DFT results

According to DFT-r2SCAN, Dy₂Mn₃Cu₉P₇ [P-6, hexagonal] has an interband contribution to ε2 at 0.5 eV of 15, an interband contribution to ε2 at 0.75 eV of 15, an interband contribution to ε2 at 1 eV of 19, an interband contribution to ε2 at 1.25 eV of 19, an interband contribution to ε2 at 1.5 eV of 21 and an interband contribution to ε2 at 2 eV of 22.
At the DFT-r2SCAN level, Ta₆PtSb [Pm-3, cubic] shows an interband contribution to ε2 at 0.5 eV of 72, an interband contribution to ε2 at 0.75 eV of 42, an interband contribution to ε2 at 1 eV of 37, an interband contribution to ε2 at 1.25 eV of 39, an interband contribution to ε2 at 1.5 eV of 34 and an interband contribution to ε2 at 2 eV of 37.
According to DFT-r2SCAN, SrRh₂Ga [R-3m, rhombohedral] has an interband contribution to ε2 at 0.5 eV of 68, an interband contribution to ε2 at 0.75 eV of 58, an interband contribution to ε2 at 1 eV of 42, an interband contribution to ε2 at 1.25 eV of 30, an interband contribution to ε2 at 1.5 eV of 29 and an interband contribution to ε2 at 2 eV of 19.
According to DFT-r2SCAN, ordered Zr₀.₅Ti₀.₅Ga [P4/mmm, tetragonal] has an interband contribution to ε2 at 3 eV of 17 and an interband contribution to ε2 at 5 eV of 12.
At the DFT-r2SCAN level, YSc₅P₆ [C2/m, monoclinic] shows an interband contribution to ε2 at 3 eV of 11 and an interband contribution to ε2 at 5 eV of 9.4.
According to DFT-r2SCAN, PtAg₅Au₄ [P4/mmm, tetragonal] has an interband contribution to ε2 at 0.5 eV of 87, an interband contribution to ε2 at 0.75 eV of 29, an interband contribution to ε2 at 1 eV of 19, an interband contribution to ε2 at 1.25 eV of 11, an interband contribution to ε2 at 1.5 eV of 8.7 and an interband contribution to ε2 at 2 eV of 7.0.
At the DFT-r2SCAN level, SrMg₃In₉ [C2/m, monoclinic] shows an interband contribution to ε2 at 3 eV of 7.5 and an interband contribution to ε2 at 5 eV of 1.6.
According to DFT-r2SCAN, CaY3Pt2 [Pmc21] has an interband contribution to ε2 at 0.5 eV of 61, an interband contribution to ε2 at 0.75 eV of 35, an interband contribution to ε2 at 1 eV of 22, an interband contribution to ε2 at 1.25 eV of 16, an interband contribution to ε2 at 1.5 eV of 16 and an interband contribution to ε2 at 2 eV of 17.
According to DFT-r2SCAN, V₄BC₂ [Cmcm, orthorhombic] has an interband contribution to ε2 at 0.5 eV of 76, an interband contribution to ε2 at 0.75 eV of 63, an interband contribution to ε2 at 1 eV of 43, an interband contribution to ε2 at 1.25 eV of 39, an interband contribution to ε2 at 1.5 eV of 32 and an interband contribution to ε2 at 2 eV of 21.
According to DFT-r2SCAN, SrPd₅Au₇ [Imm2, orthorhombic] has an interband contribution to ε2 at 0.5 eV of 103, an interband contribution to ε2 at 0.75 eV of 49, an interband contribution to ε2 at 1 eV of 27, an interband contribution to ε2 at 1.25 eV of 21, an interband contribution to ε2 at 1.5 eV of 18 and an interband contribution to ε2 at 2 eV of 14.
According to DFT-r2SCAN, Li₂MgTl [Fm-3m, cubic] has an interband contribution to ε2 at 0.5 eV of 25, an interband contribution to ε2 at 0.75 eV of 13, an interband contribution to ε2 at 1 eV of 12, an interband contribution to ε2 at 1.25 eV of 13, an interband contribution to ε2 at 1.5 eV of 19 and an interband contribution to ε2 at 2 eV of 29.
At the DFT-r2SCAN level, BaNi₉As₅ [P6₃/mmc, hexagonal] shows an interband contribution to ε2 at 3 eV of 9.9 and an interband contribution to ε2 at 5 eV of 6.9.
According to DFT-r2SCAN, Sc₂MgHfAs₄ [P2/m, monoclinic] has an interband contribution to ε2 at 3 eV of 11 and an interband contribution to ε2 at 5 eV of 9.4.
At the DFT-r2SCAN level, BaAg2Au4 [I4/mmm] shows an interband contribution to ε2 at 3 eV of 6.4 and an interband contribution to ε2 at 5 eV of 4.7.
At the DFT-r2SCAN level, Sr₃Ag₄Al₂ [C2/m, monoclinic] shows an interband contribution to ε2 at 3 eV of 4.9 and an interband contribution to ε2 at 5 eV of 3.7.
At the DFT-r2SCAN level, V₈W₃Al [R3m, rhombohedral] shows an interband contribution to ε2 at 0.5 eV of 70, an interband contribution to ε2 at 0.75 eV of 66, an interband contribution to ε2 at 1 eV of 48, an interband contribution to ε2 at 1.25 eV of 39, an interband contribution to ε2 at 1.5 eV of 36 and an interband contribution to ε2 at 2 eV of 33.